Computed values

HSE06 on r2SCAN geometries run on amorphous InGaZnO4 (cooled at 3 K/ps), O atom (bonded to 3 In and 1 Ga; 2.70 Å from the defect) at an O vacancy (charge +2; the missing O was bonded to 1 In, 1 Ga and 2 Zn; nearest metals Zn at 2.1 Å, In at 2.2 Å, Zn at 2.3 Å, Ga at 2.6 Å and Ga at 3.6 Å) (remark: such values missed their lab check; a learned potential made the glass; includes a lasting rearrangement of the glass) finished: ¹⁷O quadrupolar coupling constant C_Q = -3.67 MHz